| Compound | Symmetry | Case | Method | Result |
|---|---|---|---|---|
| ClHOTh | R-3m, no. 166 | 2D sheet, 2 monolayers | HSE06+D3(BJ) | calculated energy band gap 5.43 eV |
| intermetallic MgScCu2 | P63/mmc, no. 194 | (10-10) face, thickness t = 11.4 Å | PBEsol | work function φ 3.76 eV |
| Ni2V2O7 (nickel vanadium oxide) | C2/m, no. 12 | - | r2SCAN+rVV10 | net magnetic moment μ 0.36 Bohr magnetons per atom |
| Ba3CaF8 (barium calcium fluoride) | I4/mmm, no. 139 | - | r²SCAN | unit cell dimension a 6.014 angstrom; c lattice constant 11.98 angstrom |
| La3Rh2CuIn3 | P-62m | - | r2SCAN+SOC | density of states N(E) averaged over approximately EF ± 0.2 eV 0.674 states/eV per atom |
| intermetallic SrCa2Au | P4mm, no. 99 | (110) face, thickness t = 8.0 Å | HSE06 | density of states N(E) averaged over approximately EF ± 0.2 eV 0.737 states/eV per atom |
| MnPd2Ga | - | (100) film, about 8 Å thick ({110} on the underlying tetragonal axes), with Al for the outermost Ga | HSE06 | calculated energy band gap 0.00 eV |
| AsGaInSb | P3m1, no. 156 | - | r²SCAN | K0 55 GPa |
| Ti4N3 (titanium nitride) | I4/mmm, no. 139 | C-on-N substitution (C_{N}) (site 2 of 2), 16.7% C-doped | HSEsol | density of states N(E) averaged over approximately EF ± 0.4 eV 0.417 states/eV per atom |
| Sc2NiAs (scandium nickel arsenide) | Amm2, no. 38 | (010) face, thickness t = 7.3 Å | r2SCAN+rVV10 | calculated energy band gap 0.00 eV |
| intermetallic Ta4Nb5 | P-3m1, no. 164 | - | PBEsol | formation enthalpy 0.00 eV per atom |
| SSc2Te | P63/mmc, no. 194 | (11-20) face, thickness t = 9.5 Å | r2SCAN+SOC | work function φ 3.27 eV |